Computed values

Crystal, Space group, Theory, Result
Ba₃GeO₅, "R3m, rhombohedral", r2SCAN+SOC, r²SCAN energy gap with spin-orbit interaction 3.15 eV
In₂S₂Se₂Zn, "C2, monoclinic", r2SCAN+rVV10, energy above the ground-state hull 20 meV/atom; cohesive energy per atom 3.42 eV/atom; calculated density 4.86 g/cm³
LaRh₃Si₂, "P6/mmm, hexagonal", r²SCAN, interband ε2 at 3 eV 10; interband ε2 at 5 eV 7.3
AlPtY₄, "F4̄3m, cubic", r²SCAN, EFG Vzz (Al) 1.47 ×10²¹ V/m²; η of the EFG at Al 0.00; absolute value of eQV_zz/h at the aluminum nucleus 5.20 MHz; Al NQR frequency ν_NQR (highest line) 1.56 MHz
Mo₂TaZr, "Imm2, orthorhombic", r²SCAN, width of the hyperbolic frequency range 0.00 eV; average imaginary part of the interband relative permittivity (800–2500 nm) 44
BaGe₃, "P6₃/mmc, hexagonal", r²SCAN, B0 36 GPa
C₈H₂₄MnN₂Se₁₀Sn₄, "I4̄, tetragonal", r2SCAN+rVV10, G 7.4 GPa; Young's modulus of elasticity 19.0 GPa; Poisson's ratio σ 0.28; calculated density 3.29 g/cm³; bulk modulus B 14.5 GPa; universal anisotropy index (5G_V/GR + KV/KR − 6) 1.1
ScAsS, Pnma, r²SCAN, valence-band separation Ev1 − Ev2 0.00 eV